Calculated properties

We ran DFT (r2SCAN) on TiCrIrZn in F-43m, cubic and found that its K_0 is 185 GPa. We ran DFT (LDA) on BaCaLaN₂ in P2/m, monoclinic (remark: doubtful: it includes the strain energy of another functional's geometry) and found that its mixing enthalpy with respect to R-3m Ca₂LaN₂ and R-3m Ba₂LaN₂ is 14.13 meV per atom. We ran r²SCAN+D3(BJ) on 1T-vanadium disulfide and found that its volume per atom is 17.4 Å^3/atom. When the (110) surface plane of La₃GaO in P4/mmm, tetragonal (10.7 Å film) is calculated with MACE-MPA-0 (machine-learned potential), the surface energy is 0.68 J/m2. We ran optB88-vdW on the (10-11) surface plane of Ta₂Nb₂C₃ in R-3m, rhombohedral (10.7 Å film) (remark: doubtful: the cells may differ in a second way, such as a distortion that only some of them made, so their differences needn't come from the stated change) and found that its DOS near E_F (about ±0.2 eV) is 0.427 states/eV per atom. We ran vdW-DF2 on the (001) surface of BaPdIn in C2/m (22.8 Å film) and found that its E_vac − E_F is 2.83 eV. When the (10-10) surface plane of LaCuGa in P-62m, hexagonal (12.2 Å film) is calculated with DFT (r2SCAN), the DOS near E_F (about ±0.2 eV) is 0.717 states/eV per atom. We ran r²SCAN+rVV10 on a nanosheet of Cu₂CrS₄ in P-42m, tetragonal (1 layer) and found that its average nearest-neighbor distance ⟨d_NN⟩ is 2.160 Å, its thickness d from the bottommost to the topmost atom is 2.556 Å and its cell length a is 5.215 Å.